Calculated properties

crystal; symmetry; functional; hole effective mass (harmonic mean over directions) [m0]
Al4ZnSb4S; R3m; MVS; 0.297
Al5Sb3Se3; Pmm2; r²SCAN; 0.285